| formula | symmetry | system | functional | remark | result |
|---|---|---|---|---|---|
| SnPtS2Te2 | Pm, No. 6 | - | r2SCAN+D3(BJ) | - | cell parameter a 5.809 Å; unit-cell parameter b 3.848 Å; c lattice constant 6.584 Å |
| K2CdPbO4 | P2/m, No. 10 | H_i^{0}, 32-atom cell | r²SCAN | - | maximum atomic displacement in the host lattice 0.447 Å |
| MgHg3STe3 | Cm | - | r²SCAN | - | volume 32.3 A^3/atom |
| Ti2NbRu6Al3 | P-3m1 | (10-10) surface, 3.7 Å film | GGA-PBEsol | - | vacuum work function 4.33 eV |
| CaZrP2 | R3m, No. 160 | - | SOGGA | - | electronic DOS in a window of about ±0.2 eV centered on the Fermi energy 0.215 states/eV per atom; avg. Fermi velocity v_F 5.069 10⁵ m/s |
| SrCa3Zn2 | P4mm | (110) surface, 10.5 Å film | r²SCAN | - | specific surface energy 0.57 J m-2 |
| AgCu3In | P-1 | (001) surface, 12.1 Å film | HSEsol | - | theoretical E_g 0.00 eV |
| Ca2RhPt3 | R-3m, No. 166 | H_i^{0}, 24-atom cell, from the pure elements | r2SCAN+SOC | doubtful: it includes the strain energy of another functional's geometry | ΔE_f 0.29 eV |
| Ba2AgSbO6 | I4/m, No. 87 | - | PBEsol+D3(BJ) | - | Hill-averaged shear modulus G_H 38.52 GPa; VRH Young's modulus 104.6 GPa; elastic modulus C11 211.5 GPa; elastic modulus C12 92.43 GPa; elastic modulus C13 96.89 GPa; elastic modulus C33 133.3 GPa |
| CaNi4Au8 | C2/m, No. 12 | Au_i^{0}, 26-atom cell | GGA-PBEsol | doubtful: a label or description may not fit the structure that was computed | electronic DOS in a window of about ±0.4 eV centered on the Fermi energy 0.687 states/eV per atom |
| strontium trisulfide(010) surface | Aea2, No. 41 | 12.1 Å film | HSE | - | average nearest-neighbour interatomic distance 2.296 Å; height difference between the highest and lowest nuclei in the film 10.82 Å; shortest interatomic distance d_min 2.063 Å |
| HfMoN | P3m1, No. 156 | - | LDA | - | electronic DOS in a window of about ±0.4 eV centered on the Fermi energy 0.360 states/eV per atom |